First-principles data

Crystal  Symmetry  Theory  Colour parameter L*  CIELAB a* (+ red, − green)  CIELAB b* (+ yellow, − blue)  CIELAB chroma
SrPd2Al2  No. 129  r2SCAN  88  -5  9  11
Hf2CuGa  No. 38  r2SCAN  73  4  9  10
Ca2In8Ga  No. 123  r2SCAN  90  1  -1  2
SrNi6Al12  No. 166  r2SCAN  81  -1  3  3
BaInGa2Sn  No. 44  r2SCAN  82  0.00  -3  3
BaPd2Si  No. 194  r2SCAN  74  5  2  5
BaSr2Ge4  No. 71  r2SCAN  67  -1  -8  8
NaYCu2Sb2  No. 164  r2SCAN  71  5  4  6
TlCu2MnS4  I-42m  r2SCAN  57  0.00  -2  2
Ba3PdPt  No. 12  r2SCAN  67  -2  3  3
YAu2Zn  No. 225  r2SCAN  88  -3  18  18
Hf6Ni2S  No. 12  r2SCAN  76  -1  3  3